Compound  Case  Theory  Remark  log10 of the high-pressure-limit rate constant (cm³ molecule⁻¹ s⁻¹) at 100 °C  log10 of the high-pressure-limit rate constant (cm³ molecule⁻¹ s⁻¹) at 200 °C  log10 of the high-pressure-limit rate constant (cm³ molecule⁻¹ s⁻¹) at 300 °C  log10 of the high-pressure-limit rate constant (cm³ molecule⁻¹ s⁻¹) at 400 °C
vapor-phase abstraction reaction of Ta(CH3O)5 with oxygen atoms producing Ta(CH3O)4(HCHO) and OH  -  transition-state theory with Eckart tunneling on PW6B95-D3(BJ)//ωB97X-D3(BJ)  not checked against measurements; overstated, as the saddle lies below the reactants  -9.2  -9.2  -9.2  -9.2
gas-phase ligand exchange Ru(Me-amd)2(CO)2 + BCl3 → Ru(Me-amd)Cl(CO)2 + BCl2N(C(CH3)(NCH3))(CH3)  Me-amd: N,N'-dimethylacetamidinate  transition-state theory with Eckart tunneling on r2SCAN-D4//ωB97X-D3(BJ)  not checked against measurements; overstated, as the saddle lies below the reactants  -14.0  -14.5  -14.7  -14.8